Simulation summary

## La$_2$Cr$_2$C$_3$ in C2/m, No. 12, Fe replacing Cr (Fe$_{Cr}$), on 1 of 8 sublattice sites
HSE06 results
density of states within about 0.4 eV of the Fermi energy: 0.445 states/eV per atom

## Hf$_3$ZrBi$_2$P$_2$ in P3m1, No. 156
v2-sregTM results
density of states within about 0.4 eV of the Fermi energy: 0.316 states/eV per atom

## Ta$_2$Nb$_4$C$_3$ in Cm, No. 8, neutral Nb vacancy (V$_{Nb}$) (site 3 of 4), 27-atom supercell
r2SCAN results
density of states within about 0.4 eV of the Fermi energy: 0.434 states/eV per atom

## Sc$_2$Zn$_3$Si in Fmmm, No. 69
vdW-DF2 results
density of states within about 0.4 eV of the Fermi energy: 0.580 states/eV per atom

## MgCu$_2$V$_2$O$_8$ in C2/m, No. 12, Hf replacing vanadium (Hf$_{V}$), on 1 of 4 sublattice sites
BEEF-vdW results
remark: not the ground state
density of states within about 0.4 eV of the Fermi energy: 0.171 states/eV per atom
spin polarization P close to the Fermi level: 59.33 %
total magnetization of the cell: 2.999 Bohr magnetons
max. atomic spin moment m$_s$: 0.506 Bohr magnetons

## Hf$_5$WCu$_2$ in Fmmm, No. 69
BEEF-vdW results
density of states within about 0.4 eV of the Fermi energy: 0.984 states/eV per atom

## WAl$_{12}$ in Im$\bar{3}$, No. 204, Ti replacing Al (Ti$_{Al}$), 4.17% Ti doping
WC results
density of states within about 0.4 eV of the Fermi energy: 0.398 states/eV per atom

## TaW2Mo in Fm-3m, neutral W vacancy, 32-atom cell
AM05 results
density of states within about 0.4 eV of the Fermi energy: 0.573 states/eV per atom

## ZrTi$_2$PdO in I4/mcm, No. 140
r2SCAN results
density of states within about 0.4 eV of the Fermi energy: 0.762 states/eV per atom

## Ba$_2$S in P4/nmm, No. 129, neutral Ba vacancy (V$_{Ba}$) (5-fold site), 24-atom supercell
PBEsol results
density of states within about 0.4 eV of the Fermi energy: 0.776 states/eV per atom

## Sc$_6$IrTe$_2$ in P31m, No. 157
GAM results
density of states within about 0.4 eV of the Fermi energy: 0.997 states/eV per atom

## Ba$_2$Au$_3$CuAs$_4$ in C222, No. 21, Cd replacing Au (Cd$_{Au}$) (5-fold site), on 1 of 9 sublattice sites
r2SCAN results
density of states within about 0.4 eV of the Fermi energy: 0.344 states/eV per atom

## Mn2Cr3WB8 in C2
BEEF-vdW results
density of states within about 0.4 eV of the Fermi energy: 0.599 states/eV per atom
spin polarization P close to the Fermi level: -1.94 %
max. atomic spin moment m$_s$: 1.527 Bohr magnetons

## Ta$_5$WRu$_6$ in Immm, No. 71
r2SCAN results
density of states within about 0.4 eV of the Fermi energy: 0.506 states/eV per atom

## Au3InBi2 in C2/m, Zn substituting for In, 1 in 6
HISS results
remark: doubtful
density of states within about 0.4 eV of the Fermi energy: 0.277 states/eV per atom

## Co$_2$WSi$_2$ in I4/mmm, No. 139, Mo replacing W (Mo$_{W}$), on 1 of 5 sublattice sites
HSE06 results
density of states within about 0.4 eV of the Fermi energy: 0.412 states/eV per atom

## Al$_8$C$_3$N$_4$ in R$\bar{3}$m, No. 166
HSE06 results
density of states within about 0.4 eV of the Fermi energy: 0.070 states/eV per atom

## Nb$_{14}$VPt in P4/mmm, No. 123, neutral Nb vacancy (Vac$_{Nb}$) (site 4 of 5), 32-atom supercell
PBEsol results
density of states within about 0.4 eV of the Fermi energy: 1.036 states/eV per atom

## Nb$_3$WS$_8$ in Cm, No. 8, Sc replacing Nb (Sc$_{Nb}$) (site 2 of 3), on 1 of 9 sublattice sites
HSE06 results
density of states within about 0.4 eV of the Fermi energy: 0.426 states/eV per atom

## L12 Fe$_3$Ga
HSE03 results
density of states within about 0.4 eV of the Fermi energy: 0.502 states/eV per atom
spin polarization P close to the Fermi level: -47.99 %
max. atomic spin moment m$_s$: 3.034 Bohr magnetons
experiment: Fe3Ga (Fm-3m): ordered moment 2.18 μB (for Fe, 298 K, site D)

## Pd4BiSe in C2/m
PBEsol results
density of states within about 0.4 eV of the Fermi energy: 0.490 states/eV per atom

## MgScSe2 in P-3m1
rMS-RPBEl results
density of states within about 0.4 eV of the Fermi energy: 0.347 states/eV per atom

## VW$_5$N$_6$ in P$\bar{6}$m2, No. 187
PBEsol results
density of states within about 0.4 eV of the Fermi energy: 0.482 states/eV per atom

## tetragonal dysprosium cobalt silicide DyCo2Si2 in I4/mmm
HSE06 results
density of states within about 0.4 eV of the Fermi energy: 0.249 states/eV per atom
spin polarization P close to the Fermi level: -1.03 %
max. atomic spin moment m$_s$: 5.046 Bohr magnetons